First-principles data

Crystal	Space group	Functional	Result
β-Zn3(PO4)2	P21/c	HSE06	calculated least direct gap 5.55 eV; calculated band gap with spin-orbit coupling 5.51 eV
CsAlSbH	R3m, No. 160	r²SCAN+rVV10	calculated least direct gap 2.21 eV; calculated band gap with spin-orbit coupling 1.84 eV
LiAgPa2S6	R3, No. 146	HSE06	calculated least direct gap 2.17 eV; calculated band gap with spin-orbit coupling 1.90 eV; calculated least direct gap with spin-orbit coupling 1.97 eV
Sr6Nb2O11	P1, No. 1	HSE06	calculated least direct gap 5.11 eV; calculated band gap with spin-orbit coupling 5.05 eV